{"compound": "HfLiS4U", "space_group": "Imma", "method": "r2SCAN meta-GGA", "unsigned on-site spin magnetic moment (U, w/ SOC) [Bohr magnetons]": 2.19}
{"compound": "CoGaNiV", "space_group": "I-4m2", "method": "r2SCAN meta-GGA", "colour parameter L*": 79, "CIELAB a* (+ red, − green)": 0.00, "colour coordinate b*": 4, "C* (CIELAB color)": 4}